amorphous In-Zn oxide (In:Zn = 5:1), In atom (bonded to 6 O; 2.62 Å from the defect) at an O vacancy holding two H (charge +2; as one H on metal and a hydroxyl; the missing O was bonded to 3 In; nearest metals In at 2.0 Å, In at 2.1 Å, In at 2.3 Å, Zn at 3.4 Å and In at 3.6 Å) | LAK on r2SCAN geometries (remark: such values missed their lab check, which had only other elements; a learned potential made the glass) | ¹¹⁵In quadrupolar coupling constant C_Q -255 MHz
amorphous In-Zn-O with In:Zn = 1:5, In atom (bonded to 4 O; 3.19 Å from the defect) at interstitial H (charge -1; as H on metal; nearest metals In at 1.8 Å, Zn at 2.7 Å, In at 2.8 Å, Zn at 2.9 Å and Zn at 2.9 Å) | DFT-r2SCAN (remark: such values missed their lab check, which had only other elements; a learned potential made the glass; usually not the lowest form at this charge; includes a lasting rearrangement of the glass) | ¹¹⁵In quadrupolar coupling constant C_Q -168 MHz | electric field gradient asymmetry parameter 0.88
amorphous 2:1:2 indium-gallium-zinc oxide, In atom (bonded to 5 O; 3.37 Å from the defect) at an O vacancy (charge 0; the missing O was bonded to 2 Ga and 1 Zn; nearest metals Ga at 1.3 Å, Zn at 1.9 Å, Ga at 2.7 Å, Zn at 2.8 Å and In at 3.4 Å) | LAK on r2SCAN geometries (remark: such values missed their lab check, which had only other elements; a learned potential made the glass; includes a lasting rearrangement of the glass) | ¹¹⁵In quadrupolar coupling constant C_Q -178 MHz
amorphous In-Zn-O with In:Zn = 1:1, In atom (bonded to 5 O; 2.83 Å from the defect) at interstitial H (charge +1; as a hydroxyl; nearest metals Zn at 2.5 Å, Zn at 2.6 Å, Zn at 2.6 Å, In at 2.6 Å and In at 2.8 Å) | LAK on r2SCAN geometries (remark: such values missed their lab check, which had only other elements; a learned potential made the glass; the sign means little, as η is near 1) | ¹¹⁵In quadrupolar coupling constant C_Q -250 MHz
amorphous 3:2:1 indium-gallium-zinc oxide, In atom (bonded to 5 O; 3.61 Å from the defect) at an O vacancy (charge +2; the missing O was bonded to 1 In, 1 Ga and 2 Zn; nearest metals In at 2.2 Å, Zn at 2.3 Å, Ga at 2.5 Å, Zn at 2.6 Å and In at 3.6 Å) | LAK on r2SCAN geometries (remark: such values missed their lab check, which had only other elements; a learned potential made the glass; includes a lasting rearrangement of the glass) | ¹¹⁵In quadrupolar coupling constant C_Q -172 MHz
amorphous In-Ga-Zn oxide (In:Ga:Zn = 5:1:3), In atom (bonded to 6 O at 2.09 to 2.26 Å), defect-free, quenched sample 5 | HSE06 on r2SCAN geometries (remark: such values missed their lab check, which had only other elements; a learned potential made the glass) | ¹¹⁵In quadrupolar coupling constant C_Q -141 MHz
amorphous In-Zn-O with In:Zn = 2:1, In atom (bonded to 5 O at 2.06 to 2.23 Å), no defects, quench #7 | DFT-r2SCAN (remark: such values missed their lab check, which had only other elements; a learned potential made the glass) | ¹¹⁵In quadrupolar coupling constant C_Q -251 MHz | electric field gradient asymmetry parameter 0.31
amorphous 4:1:1 indium-gallium-zinc oxide, In atom (bonded to 5 O; 3.87 Å from the defect) at interstitial H (charge +1; as a hydroxyl; nearest metals Zn at 2.3 Å, Ga at 2.5 Å, In at 2.6 Å, In at 3.4 Å and In at 3.4 Å) | LAK on r2SCAN geometries (remark: such values missed their lab check, which had only other elements; a learned potential made the glass; includes a lasting rearrangement of the glass) | ¹¹⁵In quadrupolar coupling constant C_Q 188 MHz
amorphous In-Zn-O with In:Zn = 1:2, In atom (with a share of the trapped electrons; neighbours O at 2.16, 2.21, 2.24 and 2.25 Å; nearest metal Zn at 2.88 Å; 3.12 Å from the defect) at interstitial H (charge -1; as a hydroxyl; nearest metals Zn at 2.4 Å, Zn at 2.4 Å, In at 2.6 Å, In at 2.7 Å and Zn at 2.7 Å) | DFT-r2SCAN (remark: such values missed their lab check, which had only other elements; a learned potential made the glass; it may ionize in a larger cell; metals trap two of the electrons, and in HSE06 such forms are almost never as stable as charge +1; includes a lasting rearrangement of the glass; the sign means little, as η is near 1) | ¹¹⁵In quadrupolar coupling constant C_Q 246 MHz | electric field gradient asymmetry parameter 0.88
amorphous 3:1:1 indium-gallium-zinc oxide, In atom (bonded to 6 O; 3.44 Å from the defect) at interstitial H (charge -1; as H on metal; nearest metals In at 1.9 Å, In at 2.0 Å, Zn at 2.7 Å, Ga at 2.9 Å and In at 3.4 Å) | HSE06 on r2SCAN geometries (remark: such values missed their lab check, which had only other elements; a learned potential made the glass; usually not the lowest form at this charge) | ¹¹⁵In quadrupolar coupling constant C_Q -223 MHz
amorphous 1:2:1 indium-gallium-zinc oxide, In atom (bonded to 4 O; to 5 O without the defect; 3.11 Å from the defect) at interstitial H (charge -1; as a hydroxyl; nearest metals Ga at 2.4 Å, Ga at 2.5 Å, In at 3.1 Å, Ga at 3.3 Å and Ga at 3.3 Å) | DFT-r2SCAN (remark: such values missed their lab check, which had only other elements; a learned potential made the glass; metals trap two of the electrons, and in HSE06 such forms are almost never as stable as charge +1; includes a lasting rearrangement of the glass) | ¹¹⁵In quadrupolar coupling constant C_Q 347 MHz | electric field gradient asymmetry parameter 0.31
amorphous In-Ga oxide (In:Ga = 1:2), In atom (bonded to 6 O; 3.66 Å from the defect) at interstitial H (charge -1; as H on metal; nearest metals Ga at 1.7 Å, In at 2.1 Å, Ga at 2.5 Å, Ga at 3.1 Å and Ga at 3.4 Å) | LAK on r2SCAN geometries (remark: such values missed their lab check, which had only other elements; a learned potential made the glass; usually not the lowest form at this charge) | ¹¹⁵In quadrupolar coupling constant C_Q -165 MHz
amorphous 5:1:6 indium-gallium-zinc oxide, In atom (bonded to 6 O; 2.66 Å from the defect) at interstitial H (charge +1; as a hydroxyl; nearest metals In at 2.6 Å, In at 2.7 Å, In at 2.7 Å, Zn at 2.9 Å and Ga at 2.9 Å) | DFT-r2SCAN (remark: such values missed their lab check, which had only other elements; a learned potential made the glass; includes a lasting rearrangement of the glass) | ¹¹⁵In quadrupolar coupling constant C_Q 284 MHz | electric field gradient asymmetry parameter 0.87
amorphous In-Ga-O with In:Ga = 3:1, In atom (bonded to 6 O; 3.57 Å from the defect) at an O vacancy holding two H (charge 0; as two H on metals; the missing O was bonded to 3 In and 1 Ga; nearest metals In at 2.1 Å, Ga at 2.2 Å, In at 2.3 Å, In at 2.4 Å and In at 3.3 Å) | LAK on r2SCAN geometries (remark: such values missed their lab check, which had only other elements; a learned potential made the glass) | ¹¹⁵In quadrupolar coupling constant C_Q 140 MHz
amorphous 2:3:1 indium-gallium-zinc oxide, In atom (bonded to 6 O at 2.04 to 2.38 Å), no defects, quench #7 | DFT-r2SCAN (remark: such values missed their lab check, which had only other elements; a learned potential made the glass) | ¹¹⁵In quadrupolar coupling constant C_Q -102 MHz | electric field gradient asymmetry parameter 0.32
amorphous 2:1:3 indium-gallium-zinc oxide, In atom (bonded to 5 O and 1 H; to 6 O without the defect; 1.99 Å from the defect) at an O vacancy holding two H (charge +2; as one H on metal and a hydroxyl; the missing O was bonded to 2 In and 2 Zn; nearest metals In at 2.1 Å, In at 2.2 Å, Zn at 2.6 Å, Zn at 3.1 Å and Zn at 3.2 Å) | LAK on r2SCAN geometries (remark: such values missed their lab check, which had only other elements; a learned potential made the glass) | ¹¹⁵In quadrupolar coupling constant C_Q -163 MHz
amorphous In-Ga-O with In:Ga = 1:5, In atom (bonded to 6 O; 3.97 Å from the defect) at interstitial H (charge -1; as H on metal; nearest metals Ga at 1.5 Å, Ga at 2.2 Å, Ga at 2.6 Å, Ga at 3.2 Å and Ga at 3.3 Å) | HSE06 on r2SCAN geometries (remark: such values missed their lab check, which had only other elements; a learned potential made the glass; usually not the lowest form at this charge) | ¹¹⁵In quadrupolar coupling constant C_Q 225 MHz
amorphous In-Ga-Zn oxide (In:Ga:Zn = 1:1:2), In atom (with a share of the trapped electrons; neighbours O at 2.22, 2.26 and 2.29 Å; H at 2.09 Å; nearest metal Zn at 2.74 Å; 2.09 Å from the defect) at an O vacancy holding one H (charge -1; as H on metal; the missing O was bonded to 1 In, 1 Ga and 1 Zn; nearest metals Ga at 1.7 Å, In at 2.2 Å, Zn at 2.4 Å, Zn at 3.1 Å and Zn at 3.2 Å) | DFT-r2SCAN (remark: such values missed their lab check, which had only other elements; a learned potential made the glass; it may ionize in a larger cell; metals trap two of the electrons, and in HSE06 such forms are almost never as stable as charge +1; the sign means little, as η is near 1) | ¹¹⁵In quadrupolar coupling constant C_Q -209 MHz | electric field gradient asymmetry parameter 0.91
amorphous InGaZnO4 (cooled at 270 K/ps), In atom (bonded to 6 O; 3.22 Å from the defect) at interstitial H (charge -1; as a hydroxyl; nearest metals In at 2.4 Å, In at 2.6 Å, Zn at 2.6 Å, Zn at 2.8 Å and Ga at 2.9 Å) | DFT-r2SCAN (remark: such values missed their lab check, which had only other elements; a learned potential made the glass; it may ionize in a larger cell; metals trap two of the electrons, and in HSE06 such forms are almost never as stable as charge +1; includes a lasting rearrangement of the glass) | ¹¹⁵In quadrupolar coupling constant C_Q 277 MHz | electric field gradient asymmetry parameter 0.72
amorphous In-Ga-O with In:Ga = 1:1, In atom (bonded to 6 O; 3.06 Å from the defect) at interstitial H (charge -1; as H on metal; nearest metals In at 1.8 Å, In at 2.1 Å, In at 3.1 Å, Ga at 3.3 Å and Ga at 3.3 Å) | LAK on r2SCAN geometries (remark: such values missed their lab check, which had only other elements; a learned potential made the glass; usually not the lowest form at this charge; includes a lasting rearrangement of the glass) | ¹¹⁵In quadrupolar coupling constant C_Q -197 MHz
amorphous 3:1:2 indium-gallium-zinc oxide, In atom (bonded to 6 O; 2.37 Å from the defect) at interstitial H (charge +1; as a hydroxyl; nearest metals In at 2.4 Å, In at 2.4 Å, Ga at 2.4 Å, Zn at 2.6 Å and Zn at 3.2 Å) | LAK on r2SCAN geometries (remark: such values missed their lab check, which had only other elements; a learned potential made the glass) | ¹¹⁵In quadrupolar coupling constant C_Q 167 MHz
amorphous In-Ga-O with In:Ga = 2:1, In atom (bonded to 5 O and 1 H; to 6 O without the defect; 2.07 Å from the defect) at an O vacancy holding one H (charge -1; as H on metal; the missing O was bonded to 4 In; nearest metals In at 2.1 Å, In at 2.2 Å, In at 2.3 Å, In at 2.4 Å and Ga at 2.7 Å) | LAK on r2SCAN geometries (remark: such values missed their lab check, which had only other elements; a learned potential made the glass; it may ionize in a larger cell; metals trap two of the electrons, and in HSE06 such forms are almost never as stable as charge +1; the sign means little, as η is near 1) | ¹¹⁵In quadrupolar coupling constant C_Q 251 MHz
amorphous In-Zn oxide (In:Zn = 1:3), In atom (with a share of the trapped electrons; neighbours O at 2.14, 2.18, 2.26 and 2.41 Å; nearest metal In at 2.93 Å; 2.09 Å from the defect) at an O vacancy (charge 0; the missing O was bonded to 2 In and 1 Zn; nearest metals In at 2.0 Å, In at 2.1 Å, Zn at 2.6 Å, Zn at 2.8 Å and Zn at 3.4 Å) | HSE06 on r2SCAN geometries (remark: such values missed their lab check, which had only other elements; a learned potential made the glass; it may ionize in a larger cell) | ¹¹⁵In quadrupolar coupling constant C_Q 185 MHz | electric field gradient asymmetry parameter 0.75
amorphous 1:3:6 indium-gallium-zinc oxide, In atom (bonded to 5 O and 1 H; to 6 O without the defect; 1.95 Å from the defect) at an O vacancy holding two H (charge 0; as two H on metals; the missing O was bonded to 3 In and 1 Zn; nearest metals Zn at 2.3 Å, In at 2.3 Å, In at 2.4 Å, In at 2.5 Å and In at 3.0 Å) | HSE06 on r2SCAN geometries (remark: such values missed their lab check, which had only other elements; a learned potential made the glass) | ¹¹⁵In quadrupolar coupling constant C_Q 254 MHz